Computed values

We ran r2SCAN+rVV10+SOC on the (110) tetragonal iridium platinum germanide IrPtGe4 surface (space group No. 141) (t_film = 8.4 Å) (remark: doubtful: it includes the strain energy of another functional's geometry) and found that its γ_surf is 1.29 J/m².

We ran SCAN+rVV10 on the Vac_Zr[0] defect (site 2 of 2) in rhombohedral zirconium titanium chromium nitride Zr2Ti2CrN5 (space group No. 160) (40-site supercell, all Δμ = 0 relative to the elemental phases) (remark: doubtful: it includes the strain energy of another functional's geometry) and found that its defect formation enthalpy ΔHf is 2.75 eV.

When the (110) tetragonal intermetallic VNiGa surface (space group No. 107) (t_film = 3.8 Å) is calculated with vdW-DF3-opt1, the electronic density of states near the Fermi level (within about 0.2 eV) is 1.177 states/eV per atom.

When the (100) orthorhombic intermetallic BaIr2In5 surface (space group No. 71) (t_film = 8.7 Å) is calculated with CHGNet 0.3.0 (machine-learned potential), the γ_surf is 0.43 J/m².

We ran r²SCAN on tetragonal intermetallic RhIn5 (space group No. 140) and found that its unit cell dimension a is 7.085 Å and its c-axis lattice parameter is 10.77 Å.

When the (100) surface of Nb2RuSi2 (space group P4/mbm) (12.1 Å film) is calculated with mBEEF (remark: doubtful: it includes the strain energy of another functional's geometry), the γ_surf is 2.70 J/m².

We ran GGA-PBEsol on orthorhombic ordered Cs2BaCl2I0.5Br1.5 (space group No. 38) and found that its average electron effective mass is 0.40 m_e.

When Al2PAs (space group C222) is calculated with GAM, the calculated width of the largest electronic gap close to EF is 1.878 eV and the calculated HOMO-LUMO energy gap ΔEHL is 1.878 eV.

When Br substituting for S (site 1 of 3) in HfSnS3Se (space group Imm2) (1 in 12) is calculated with SCAN (remark: doubtful: it includes the strain energy of another functional's geometry), the energy of substitution is -0.60 eV.

When triclinic intermetallic PdCu4Ni2 (space group No. 2) is calculated with HISS, the electronic density of states near the Fermi level (within about 0.4 eV) is 0.343 states/eV per atom.

We ran DFT-LDA on Ag4CdHgSi2Se2Te6 (space group Cm) (remark: doubtful: it includes the strain energy of another functional's geometry) and found that its mixing energy relative to Ag2CdSiSeTe3 and Ag2HgSiSeTe3 in the P1 structure is -0.701 meV/atom.

We ran GGA-PBEsol on cubic intermetallic LaNiBi (space group No. 216) and found that its volume per atom is 24.2 A^3/atom.

We ran r²SCAN on the (100) tetragonal tungsten titanium carbide WTi3C4 surface (space group No. 139) (t_film = 8.6 Å) and found that its average nearest-neighbor distance ⟨dNN⟩ is 2.092 Å, its film thickness (nucleus to nucleus) is 6.555 Å and its shortest interatomic distance d_min is 1.956 Å.

When the Vac_Br[0] defect (site 1 of 3) in monoclinic molybdenum tetrabromide (MoBr4) (space group No. 12) (supercell of 30 atoms, under molybdenum-rich conditions) is calculated with r²SCAN (remark: doubtful: it includes the strain energy of another functional's geometry), the defect formation enthalpy ΔHf is 1.38 eV.

When B20 nickel monosilicide is calculated with r²SCAN, the unit cell dimension a is 4.464 Å.

When V3Al (space group P4/mmm) is calculated with r2SCAN+rVV10, the electronic density of states near the Fermi level (within about 0.4 eV) is 0.802 states/eV per atom.